DFT results

Crystal, Space group, Method, Remark, Result, experiment
Cs₂LiErBr₆, R3̄m, HSE06, 4f levels left out, theoretical energy band gap 5.5 eV, -
Na₂Li₂TcO₄, C2/m, r²SCAN, -, energy separation to the next valence band of the same spin 0.01 eV, -
MnAu₆Zn₈, R3̄, r²SCAN, -, elastic stiffness C11 142 GPa; elastic stiffness C12 91.0 GPa; elastic stiffness C13 83.3 GPa; elastic stiffness C33 176 GPa; elastic stiffness C44 15.2 GPa; elastic stiffness C14 0.6 GPa, -
Rb₂NpSnSe₄, P2/m, r2SCAN+rVV10 shifted to the HSE06 gap, -, refractive index extrapolated to infinite wavelength 2.72; clamped-ion dielectric permittivity ε(∞) 7.39; index of refraction at 589 nm 2.65; Δn (long-wavelength limit) 0.608; birefringence at a wavelength of 589 nm 0.170; absorption threshold for vertical transitions at α = 1 μm⁻¹ 1.06 eV, -
Cs₂La₂HfS₆, C2/m, r2SCAN+rVV10, -, ΔH_f -2.1 eV/atom, -
Y₆Al₂SiS₁₄, P3, r²SCAN, -, G 33.1 GPa; E 85.2 GPa; Poisson coefficient 0.29; mass density 3.66 g/cm^3; bulk modulus of elasticity 65.7 GPa; A_U 1.1, "Al0.50Y3(Si0.50Al0.50)S7 (alloy, hexagonal, P63): density = 3.712 g/cm³ (single crystal, calculated from X-ray cell)"
Hf₃Mn, Immm, r²SCAN, -, 450 nm reflectance 52 %; 550 nm reflectance 52 %; 633 nm reflectance 52 %; 650 nm reflectance 52 %, -
Sr₂Ni₃AuSb₄, P4̄m2, r²SCAN, -, Sb 5p electron count per atom (filled states) 3.9; occupied Sb 5p band centre relative to E_F -3.46 eV, -
K₃La₂USe₆, C2/m, r2SCAN+rVV10, -, electron effective mass along b 0.57 mₑ; electron effective mass along the a axis 0.58 mₑ; effective mass of electrons along the ab-plane normal 0.70 mₑ, -
SrLaCuSe₂S, Cmcm, r2SCAN+rVV10, -, principal component of the electric field gradient at the selenium site 11.6 ×10²¹ V/m²; selenium electric field gradient (EFG) asymmetry parameter 0.28; principal component of the electric field gradient at the sulfur site 6.37 ×10²¹ V/m²; sulfur electric field gradient (EFG) asymmetry parameter 0.73; magnitude of the S quadrupole coupling constant 10.7 MHz; highest nuclear quadrupole resonance frequency of sulfur 5.80 MHz, -
La₃CI₅, P1̄, r2SCAN+rVV10, -, m_n* at 16° to the bc-plane normal 0.79 mₑ; electron effective mass at 7° from the b axis 1.7 mₑ; effective mass of electrons along the ab-plane normal 7.8 mₑ, -
CsBa₂SnS₄, Cmcm, r2SCAN+rVV10, -, imaginary part of the interband dielectric function at 0.5 eV 0.00; imaginary part of the interband dielectric function at 0.75 eV 0.00; imaginary part of the interband dielectric function at 1 eV 0.00; imaginary part of the interband dielectric function at 1.25 eV 0.00; imaginary part of the interband dielectric function at 1.5 eV 0.00; imaginary part of the interband dielectric function at 2 eV 0.16, -
K₂NaIrO₄, I4̄, r²SCAN, -, electron density-of-states effective mass 0.98 mₑ; effective conduction band density of states (300 K) 2.4e+19 cm⁻³; energy offset of the next same-spin conduction band 4.44 eV; energy of the opposite-spin conduction band minimum above the CBM 0.46 eV; effective mass of holes 10 mₑ; m_h* (DOS) 9.9 mₑ, -
SrHgCd, P6̄m2, r²SCAN, -, total DOS at the Fermi energy calculated with SOC 0.61 per eV per atom, -
MnPt₃O₆, Cmmm, r2SCAN+U, -, magnetization M 0.0 μB/atom, -
ScMg₂Rh₃, P3̄m1, r²SCAN, -, ρλ along the worst axis 10.7 ×10⁻¹⁶ Ω m², -
NiAsTe, Pmn21, r²SCAN, -, 450 nm reflectance 56 %; 550 nm reflectance 55 %; 633 nm reflectance 56 %; 650 nm reflectance 56 %, -
SrAg₂GeTe₄, I222, r2SCAN+rVV10, -, absorption cross section per unit volume of a small sphere in water from 400 to 700 nm 8.6 μm²/μm³; absorption cross section per unit volume of a small sphere in water from 700 to 1350 nm 1.4 μm²/μm³, -
SrRhC2, Amm2, r²SCAN, -, elastic stiffness C44 0.8 GPa; elastic stiffness C55 42.5 GPa; elastic stiffness C66 38.5 GPa, -
MgV4O4(PO4)4, P-1, r2SCAN+U, -, principal component of the electric field gradient at the magnesium site 1.32 ×10²¹ V/m²; magnesium electric field gradient (EFG) asymmetry parameter 0.59; magnitude of the Mg quadrupole coupling constant 6.35 MHz; highest nuclear quadrupole resonance frequency of magnesium 1.80 MHz, -
CaCr₂Se₄, P2/m, r²SCAN, -, electron density-of-states effective mass 1.0 mₑ; effective conduction band density of states (300 K) 2.5e+19 cm⁻³; energy offset of the next same-spin conduction band 0.59 eV; energy of the opposite-spin conduction band minimum above the CBM 0.44 eV; effective mass of holes 1.1 mₑ; m_h* (DOS) 0.81 mₑ, -
GdIrI6, C2, HSE06, -, theoretical E_g^dir 2.65 eV; theoretical energy gap including spin-orbit interaction 2.38 eV, -
BaAcF₅, C2/c, r²SCAN, -, principal component of the electric field gradient at the barium site 5.44 ×10²¹ V/m²; barium electric field gradient (EFG) asymmetry parameter 0.87; magnitude of the Ba quadrupole coupling constant 31.0 MHz; highest nuclear quadrupole resonance frequency of barium 17.4 MHz; principal component of the electric field gradient at the actinium site 28.4 ×10²¹ V/m²; actinium electric field gradient (EFG) asymmetry parameter 0.00, -
cubic CsPbCl3, Pm-3m, r2SCAN+rVV10, -, "Pugh's ductility index (B/G) 2.41; longitudinal sound velocity 3.15 km s⁻¹; transverse elastic wave velocity v_t 1.63 km s⁻¹; v_m 1.82 km s⁻¹; Debye temperature θ_D 165 K; κ_L,min 0.33 W m-1 K-1", "longitudinal speed of sound = 2.594 km/s (cubic perovskite, single crystal, 323 K, isotropic Hill average from single-crystal elastic constants, ultrasonic pulse), transverse speed of sound = 1.166 km/s (cubic perovskite, single crystal, 323 K, isotropic Hill average from single-crystal elastic constants, ultrasonic pulse), Debye temperature = 119 K (cubic perovskite, 323 K, from elastic constants, from Hill average velocities, pulse ultrasonic elastic constants)"